DFT results

V_N–O complex near the Si3N4/polar GaN interface, 1.4 Å into the GaN from interface 1, the Ga face, (0001), of GaN against Si3N4 | TASK (remark: one site in one model; shallow levels aren't counted) | equilibrium defect charge state across the full band gap of GaN: 1 e